Calculated properties

pristine ruthenium (0001) substrate, O atom (bonded to C, and to Ru of the surface; accepting an H bond from O) of intact adsorbed acetylacetone (enol), θ = 0.99 nm⁻²; RPBE ΔSCF on r2SCAN+rVV10 geometries (remark: its lab check passed, but had no case like this); binding energy E_b of the oxygen 1s level with respect to the Fermi energy after calibration to one experimental line 531.12 eV
monoclinic HfO4Zr (Pc, no. 7), iron replacing hafnium (FeHf), polar orthorhombic phase, Hf and Zr in alternate (001) planes, charge -1, spin 5/2, about C1 symmetry, nucleus: Fe with 6 O at 1.97 to 2.23 Å, part of the defect and with the most spin; r2SCAN on HSE06 geometries (remark: transition-metal guests' couplings missed their lab check; the orbital term is left out, and may be large); A_iso(⁵⁷Fe) -16.5 MHz; ⁵⁷Fe dipolar hyperfine parameter A_dip (A∥ = A_iso + 2A_dip) -0.10 MHz
substitutional nitrogen impurity (N_O) in amorphous In-Ga-Zn-O of composition In:Ga:Zn = 2:2:1, oxygen position formerly bound to gallium (1.79 Å) and indium (2.10, 2.12 Å), electron chemical potential at the CBM, atomic references ½N2 and ½O2; DFT-r2SCAN (remark: a learned potential made the glass; not checked against measurements, and a related check on crystals missed; one site in one model); energy of formation for charge state +1 6.04 eV; energy of formation for charge state -1 4.27 eV
wurtzite GaN co-doped with Mg (8.33% of cation sites) and Sn (8.33% of cation sites), zero pressure, one Ga40Mg4Sn4N48 SQS, single-domain state; DFT-r2SCAN (remark: the same calculation in r2SCAN+rVV10 missed its lab check); piezo coefficient d33 3.5 pm/V; piezo coefficient d31 -1.7 pm/V; piezo coefficient d15 -3.5 pm/V; effective d33,f of a film clamped by its substrate, along c 2.61 pm/V
wurtzite Al0.75Sc0.25N with Ga on 8.33% of the cation sites, (0001) film at 0% biaxial strain, one quasi-random Al32Sc12Ga4N48 cell; DFT-PBEsol (remark: not checked against measurements); ε_⊥(0) relative to c at fixed strain 9.75; static dielectric constant along c at fixed strain 12.76
wurtzite AlN (P63mc), Be on Al's site next to a vacancy of Al, net spin 2 μB at charge +2 and 1 μB at charge +1; DD-r2SCAN (remark: the same atoms are lower as another defect); ε(2+/1+) − E_v 1.42 eV; E_c − ε(2+/1+) 5.22 eV
bismuth-doped 4H-SiC (P6_3mc) containing 1.3×10²¹ cm⁻³ of substitutional Bi_C (2.78% of that sublattice), charge-neutral periodic doping, hexagonal site bonded to 4 silicon atoms, cell fixed to the undoped r2SCAN lattice, dopant site symmetry 3m, no spin-orbit interaction; DFT-r2SCAN (remark: not checked against measurements; another form is close in energy, and other methods may prefer it); magnetic moment per impurity atom 0.55 μ_B; Bi local moment 0.00 μ_B; magnetic moment on the atoms neighboring Bi 0.06 μ_B
polar orthorhombic HfO2 (space group 29) with a cation-site Ce fraction of 6.25%, film orientation (111), -2% biaxial strain, Hf30Ce2O64 simulation cell, one quasi-random structure; DFT-r2SCAN (remark: not checked against measurements); average low-frequency dielectric constant at constant strain 21.8; out-of-plane static relative permittivity of the film, strain-clamped 23.4; ε_∞ (mean) 4.87; clamped static relative permittivity along a (long axis) 19.3; low-frequency dielectric constant along [010], clamped cell 23.3; ε_cc(0) at fixed strain, c being the polar axis 22.9
amorphous Si3N4 surface with 4.3 NH2 nm⁻² and 4.3 NH nm⁻², reaction N-H* + Ru(EtCp)2 → N-Ru(EtCp)* + EtCpH (Ru(EtCp)2 = bis(ethylcyclopentadienyl)ruthenium) at a full inhibitor layer of 1,2,4-triazole (bound by triazole + NH2* → C2H2N3* + NH3; 3.4 per nm²), less one molecule per cell,, cell footprint 1.16 nm²; ωB97M-V//r2SCAN+rVV10 (remark: not checked against measurements; its edge-sharing tetrahedra may be unusually reactive; one patch of a glass that a learned potential made; the slab has a lower form); ΔE‡ relative to the separated reactants 2.27 eV; activation barrier relative to the adsorbed state 3.59 eV; increase in TS energy caused by the inhibitor, relative to the uninhibited surface, each at its best site 0.28 eV; ΔE_r for forming the adsorbed products from the non-interacting reactants 1.21 eV; ΔE_rxn (separated reactants → separated products) 1.96 eV
gas-phase dissociative electron attachment e⁻ + InMe2(hfac) → InMe(hfac)⁻ + CH3, hfac: hexafluoroacetylacetonato; ωB97M-V//ωB97X-D3(BJ) (remark: not checked against measurements); thermodynamic threshold (T = 0 K) 0.52 eV
gaseous In(NMe2), name: (dimethylamido)indium; r2SCAN-D4//ωB97X-D3(BJ) (remark: not checked against measurements; more diffuse functions might bind the anion more); adiabatic electron affinity EA_ad 0.30 eV; vertical electron detachment energy of the anion 0.29 eV
[1-10]-tilt symmetric (118) grain boundary in MoSi2 (C11b structure); LAK + Landauer transport (remark: the same calculation in r2SCAN missed its lab check on pure metals' clean boundaries; sensitive to the cell, as the crystal has few channels); areal resistance 10.9 fΩ m²; average reflection probability R 56.0 %; Landauer conductance per unit area 0.05113 ×10¹⁵ S/m²
SiH(NMe2)3 adsorbed on bare bixbyite Y2O3(111), coverage 0.52 per nm², intact; ωB97M-V//r2SCAN+rVV10 (remark: not checked against measurements; at best metastable, as a reacted form is lower in r2SCAN+rVV10); E_ad (negative values indicate attraction to the surface) -1.81 eV
gas-phase ion-pair formation e⁻ + AlMe2(SMe) → AlMe2⁺ + SMe⁻ + e⁻; B2GP-PLYP-D3(BJ)//ωB97X-D3(BJ) (remark: not checked against measurements); thermodynamic threshold (T = 0 K) 8.28 eV
Si(100)-2×1 fully covered by Cl-Si-Si-Cl dimers, one impact of a neutral 50 eV Ar atom, incident along the normal, aimed at a point 0.1 Å from the highest atom, which is Cl, on a line that passes 0.10 Å from Cl 1.9 Å above the top and 0.67 Å from Si at the top, slab at 0 K; r2SCAN molecular dynamics (remark: one trajectory, not a mean); max. Ar depth relative to the highest host atom (positive below, negative above) -2.83 Å; nearest approach of the impinging particle to any chlorine atom 1.35 Å; nearest approach of the impinging particle to any silicon atom 3.05 Å; max. recoil KE of any Si slab atom 21.14 eV; max. recoil KE of any Cl slab atom 29.53 eV
Si(001) surface with a 2×1 surface unit cell and Cl termination, reaction PH3(g) + Cl* → PH2* + HCl(g) (exchange with a surface group; the two bonds swap partners) at a surface Ge atom next to Si, cell cross-section 2.36 nm² parallel to the surface; rev-vdW-DF2//r2SCAN+rVV10 (remark: not checked against measurements; includes a rearrangement after desorption); overall barrier height, largest energy difference between any state and a later, higher one, counting desorption 0.67 eV